Compound & Case & Functional & Remark & Result \\
\hline
bridged organosilica glass (SiCOH) with 25% CH$_2$ and 75% O bridges (simulated as Si$_{32}$C$_{16}$O$_{48}$H$_{32}$) & reaction Si-O + H2 → Si-H + H-O of one molecule with one Si-O bond, in the product formed at one typical bond 1.62 Å long, which had 3 O and 1 C around the attacked silicon and 2 Si around the outgoing oxygen at 138° to the bond & r2SCAN+rVV10 & the glass is a bond-switching model & r(Si_attacked–O_leaving) 2.43 angstrom; Si···H separation of the attacked centre and the guest molecule's attacking atom 1.47 angstrom; distance between the attacking H of the molecule and the transferred H 1.92 angstrom; separation between the departing oxygen and the hydrogen being transferred 0.98 angstrom \\
amorphous-phase Si$_2$N$_2$O & reaction Si-O + HF → Si-F + H-O of one molecule with one Si-O bond, in the product state for one 1.63 Å bond selected for its low-energy transition state, attacked Si coordinated to 3 O and 1 N, leaving O to 2 Si at 122° to that bond & r2SCAN+rVV10 & a learned potential made the glass; the attacked bond doesn't fully break & r(Si_attacked–O_leaving) 1.94 angstrom; distance between the attacked Si and the F of the molecule 1.63 angstrom; d(F_molecule–H_transferred) 2.13 angstrom; separation between the departing oxygen and the hydrogen being transferred 0.99 angstrom \\
amorphous Si$_{42}$C$_{10}$O$_{64}$ cell representing H-free SiOC with 9 at.% C & reaction Si-O + H2 → Si-H + H-O of one molecule with one Si-O bond, single typical site, bond length 1.63 Å, target Si coordination: 4 O, leaving O coordination: 2 Si, bond angle at O: 134°, molecule alongside but not yet reacted & r2SCAN+rVV10 & the glass is a bond-switching model & r(Si_attacked–O_leaving) 1.63 angstrom; Si···H separation of the attacked centre and the guest molecule's attacking atom 2.96 angstrom; distance between the attacking H of the molecule and the transferred H 0.74 angstrom; separation between the departing oxygen and the hydrogen being transferred 2.39 angstrom \\
phosphosilicate glass with one P to eight Si (modelled as Si32P4O74) & reaction Si-O + H2 → Si-H + H-O of one molecule with one Si-O bond, at one 1.63 Å bond picked for a low product, with the attacked Si bonded to 4 O, and the leaving O to 2 Si at an angle of 156° to the bond, with the molecule beside it, before it reacts & r2SCAN+rVV10 & the glass is a bond-switching model & r(Si_attacked–O_leaving) 1.63 angstrom; Si···H separation of the attacked centre and the guest molecule's attacking atom 3.16 angstrom; distance between the attacking H of the molecule and the transferred H 0.74 angstrom; separation between the departing oxygen and the hydrogen being transferred 2.45 angstrom \\
amorphous-phase SiO$_2$ & reaction Si-O + H2O → Si-OH + H-O of one molecule with one Si-O bond, single site picked for low TS energy, d(Si–O) = 1.61 Å, attacked Si coordination 4 O, leaving O coordination 2 Si, ∠Si–O–Si = 132°, results for the product & r2SCAN+rVV10 & a learned potential made the glass & r(Si_attacked–O_leaving) 2.60 angstrom; distance between the attacked Si and the O of the molecule 1.63 angstrom; d(O_molecule–H_transferred) 2.41 angstrom; separation between the departing oxygen and the hydrogen being transferred 0.97 angstrom \\
organosilicate glass (SiCOH) with one methyl group to each Si (modelled as Si22C22O33H66) & reaction Si-O + HBr → Si-Br + H-O of one molecule with one Si-O bond, at one 1.63 Å bond picked as typical, with the attacked Si bonded to 3 O and 1 C, and the leaving O to 2 Si at an angle of 148° to the bond, with the molecule beside it, before it reacts & r2SCAN+rVV10 & the glass is a bond-switching model & r(Si_attacked–O_leaving) 1.63 angstrom; distance between the attacked Si and the Br of the molecule 3.96 angstrom; d(Br_molecule–H_transferred) 1.45 angstrom; separation between the departing oxygen and the hydrogen being transferred 6.43 angstrom \\
amorphous SiO2 with one OH group to six Si (modelled as Si36O75H6) & reaction Si-O + HCl → Si-Cl + H-O of one molecule with one Si-O bond, at one 1.61 Å bond picked for a low transition state, with the attacked Si bonded to 4 O, and the leaving O to 2 Si at an angle of 140° to the bond, at the transition state & r2SCAN+rVV10 & the glass is a bond-switching model; the highest of 2 saddles; a higher saddle may lie on the way & r(Si_attacked–O_leaving) 2.13 angstrom; distance between the attacked Si and the Cl of the molecule 2.13 angstrom; d(Cl_molecule–H_transferred) 2.54 angstrom; separation between the departing oxygen and the hydrogen being transferred 0.97 angstrom \\
porous organosilicate glass (SiCOH) with a CH3:Si ratio of 2:3 (Si$_{27}$C$_{18}$O$_{45}$H$_{54}$ model) & reaction Si-O + H2O → Si-OH + H-O of one molecule with one Si-O bond, at one 1.63 Å bond picked for a low product, with the attacked Si bonded to 3 O and 1 C, and the leaving O to 2 Si at an angle of 160° to the bond, at the transition state & r2SCAN+rVV10 & the glass is a bond-switching model & r(Si_attacked–O_leaving) 1.95 angstrom; distance between the attacked Si and the O of the molecule 1.80 angstrom; d(O_molecule–H_transferred) 1.50 angstrom; separation between the departing oxygen and the hydrogen being transferred 1.02 angstrom \\
amorphous-phase Hf$_2$Si$_2$O$_5$N$_2$ & reaction Si-O + H2O → Si-OH + H-O of one molecule with one Si-O bond, at one 1.62 Å bond picked for a low transition state and for a low product, with the attacked Si bonded to 3 O and 1 N, and the leaving O to 2 Si at an angle of 132° to the bond, with the molecule beside it, before it reacts & r2SCAN+rVV10 & a learned potential made the glass; other bonds change too & r(Si_attacked–O_leaving) 1.65 angstrom; distance between the attacked Si and the O of the molecule 3.40 angstrom; d(O_molecule–H_transferred) 0.99 angstrom; separation between the departing oxygen and the hydrogen being transferred 1.79 angstrom \\
amorphous SiOₓ with x = 1.5 (modelled as Si44O66) & reaction Si-O + H2O → Si-OH + H-O of one molecule with one Si-O bond, at one 1.63 Å bond picked for a low product, with the attacked Si bonded to 4 O, and the leaving O to 2 Si at an angle of 153° to the bond, in the product & r2SCAN+rVV10 & the glass is a bond-switching model & r(Si_attacked–O_leaving) 2.64 angstrom; distance between the attacked Si and the O of the molecule 1.64 angstrom; d(O_molecule–H_transferred) 3.41 angstrom; separation between the departing oxygen and the hydrogen being transferred 0.98 angstrom \\
fluorine-doped silicate glass (SiOF) with 7 at% F (Si$_{36}$F$_8$O$_{68}$ supercell) & reaction Si-O + H2 → Si-H + H-O of one molecule with one Si-O bond, at one 1.63 Å bond picked for a low product, with the attacked Si bonded to 4 O, and the leaving O to 2 Si at an angle of 123° to the bond, in the product & r2SCAN+rVV10 & the glass is a bond-switching model & r(Si_attacked–O_leaving) 3.17 angstrom; Si···H separation of the attacked centre and the guest molecule's attacking atom 1.46 angstrom; distance between the attacking H of the molecule and the transferred H 3.05 angstrom; separation between the departing oxygen and the hydrogen being transferred 0.97 angstrom \\